Formula	Case	Method	Remark	Result
α-Al2O3	defect pair of C on the Al site and the Al vacancy (CAl–VAl), lowest-energy structure taken separately for each charge	DD-r²SCAN	not checked against measurements	(−1/−2) CTL above the VBM 2.77 eV; pressure coefficient of the (-1/-2) charge transition level with respect to the valence band edge 4 meV/GPa; pressure coefficient of the (-1/-2) transition level relative to the conduction band, as depth below the CBM 46 meV/GPa
reaction Ru(EtCp)2* → Ru(cyclo[C(CH2CH3)CCHCHCH])(EtCp)* + H* on Ru(10-15) precovered with 5.9 NH per nm²	slab area 1.69 × 10⁻¹⁴ cm² per cell	harmonic transition-state theory on RPBE//rev-vdW-DF2	the layer rearranges into a higher form than its reference, and a lower one may exist; an adsorbate's ring lies on the surface, and has nearly left its metal; an adsorbed state may be short-lived; the search may have missed a lower arrangement of the layer; the barrier may be too low, as DFT didn't follow the whole path; may be too fast, as any rise to the separated fragments isn't counted; the reactant is unbound in this method, so this means little	200 °C forward rate constant, log10(k/s⁻¹) 6.4; 300 °C forward rate constant, log10(k/s⁻¹) 7.5; 400 °C forward rate constant, log10(k/s⁻¹) 8.4